Calculated properties

We ran r2SCAN+rVV10 on the reaction Al-O + CH3OH → Al-OCH3 + H-O of one molecule with one Al-O bond in amorphous LaAlO3 (at one 1.81 Å bond picked as typical, with the attacked Al bonded to 4 O, and the leaving O to 2 Al and 2 La at angles of 94°, 97° and 158° to the bond, with the molecule beside it, before it reacts) (remark: a learned potential made the glass; other bonds change too) and found that its Al–O distance (attacked atom to leaving atom) is 1.79 Å, its distance between the attacked Al and the O of the molecule is 2.78 Å, its O(molecule)–H(transferred) distance is 1.11 Å and its interatomic distance between the departing O and the migrating H is 3.82 Å.
When the gas-phase reaction Si(CH3)3(N(CH3)2) + HBr → SiBr(CH3)3 + HN(CH3)2 is calculated with PW6B95-D3(BJ)//ωB97X-D3(BJ) (remark: the same calculation in ωB97M-V missed its lab check on activation energies), the TS enthalpy at 298 K relative to separated reactants (singlet pathway, step 2 of 2) is 1.4 kJ mol⁻¹.
We ran HSE06 on an As vacancy near the heterointerface of Al0.25Ga0.75As grown pseudomorphically on GaAs(001) (in the Al0.25Ga0.75As, 2.1 Å away from interface 1, site bonded to 1 aluminum and 3 gallium atoms) (remark: one site in one model; a metastable level; not converged with the cell's size; this method missed its lab check) and found that its trap energy ET − EV for the 0/-1 transition, with respect to the GaAs valence band is 0.62 eV, its EC − Et (0/-1, GaAs) is 0.62 eV, its trap energy ET − EV for the 0/-1 transition, with respect to the Al0.25Ga0.75As valence band is 0.76 eV, its EC − Et (0/-1, Al0.25Ga0.75As) is 0.81 eV, its trap energy ET − EV for the -1/-2 transition, with respect to the GaAs valence band is 1.15 eV and its EC − Et (-1/-2, GaAs) is 0.10 eV.
When the splitting of surface-bound AlCl3 into surface-bound AlCl2 and Cl on the Al/Rh-terminated (110) face of RhAl already carrying 3.0 CH2CHCH2 adsorbates per square nanometer (A = 1.01 nm²) is calculated with rev-vdW-DF2 (remark: this method missed its lab check on clean surfaces' barriers; the clean surface's value is doubtful), the transition-state destabilisation relative to the clean surface, both energies referenced to the gas (positive = less stable) is 0.39 eV.
We ran r2SCAN+rVV10 on the band of the symmetric Ge-H stretch of GeH2 bonded to two Ge (one mode per cell) at the reacting site after the step Ge2H6(g) → Ge2H5* + H* (at the two atoms of one dimer (bare Ge and bare Ge)) on otherwise H-terminated Si(001)-2×1 (simulation cell of 2.4 nm²) (remark: the product may have lower forms) and found that its harmonic normal-mode frequency is 2105 cm-1, its fundamental frequency in the Morse oscillator model is 2025 cm-1 and its harmonic frequency of the deuterated isotopologue (D replacing H) is 1495 cm-1.
When the reaction MgCl2(NMe3)* + 2 H* (on O) → Mg vacancy holding 2 H + MgCl2(NMe3)(g) at a top Mg atom (originally bonded to 5 O) on bare MgO(100) surface (cell area 1.41 nm²) is calculated with r2SCAN+rVV10 (remark: not checked against measurements; a state may be metastable), the etch product desorption energy is 2.82 eV.
We ran r2SCAN+rVV10 on the reaction N-GaMe2* + NH3 + NH3 → N-GaMe(NH2)* + CH4 + NH3 (co-reactant's ligand exchange; following N-H* + GaMe3 → N-GaMe2* + CH4; the grafted Ga is bonded to one N and one NH2 of the surface) on β-Si3N4(0001) (NH2: 6.0/nm², NH: 6.0/nm²) (simulation cell of area 1.50 nm²) and found that its saddle-point distance R(H···N) of the bond formed in the reaction is 1.03 Å, its saddle-point distance R(H···C) of the bond formed in the reaction is 1.36 Å, its saddle-point distance R(Ga···N) of the bond formed in the reaction is 1.89 Å, its transition-state N-H bond length, shorter of the two bonds broken is 1.40 Å, its interatomic N-H distance at the TS for the longer of two bonds that break is 2.08 Å and its TS bond length of the scissile Ga-C bond is 2.25 Å.
We ran HSE06 on r2SCAN geometries on an H atom (neighbours Ga at 1.82 Å (which has 4 O), Ga at 1.85 Å (5 O); nearest O at 2.64 and 2.69 Å) at an O vacancy holding one H (charge 0; as H on metal; the missing O was bonded to 2 Ga; nearest metals Ga at 1.7 Å, Ga at 2.1 Å, Ga at 2.7 Å, Zn at 2.8 Å and Zn at 3.1 Å) in amorphous InGaZnO_x (In/Ga/Zn molar ratio 1/4/1) (remark: not checked against measurements; a learned potential made the glass; it may ionize in a larger cell; this form is never the stable one in HSE06) and found that its A_iso(¹H) is 124 MHz, its principal hyperfine parameter Aii of ¹H (smallest in magnitude) is 116 MHz, its principal value of A(¹H) with the second-largest magnitude is 117 MHz and its largest-magnitude eigenvalue of the ¹H hyperfine matrix is 137 MHz.